Calculated properties

crystal & symmetry & functional & result \\
\hline
RbMoRe2As3 & Pm & r2SCAN+rVV10 & density 7.74 g/cm³; energy above competing phases 20 meV/atom; cohesive energy 4.86 eV/atom \\
Fr$_{5}$Cu$_{4}$O$_{7}$(O$_{2}$) & P1 & r2SCAN & volume 24.0 Å³/atom \\
calcium cobalt silicide (CaCoSi) & P4/nmm & r2SCAN+rVV10 & net magnetic moment 0.00 μB/atom \\
Be4OF6 & P63mc & r2SCAN+rVV10 & net magnetic moment 0.00 μB/atom \\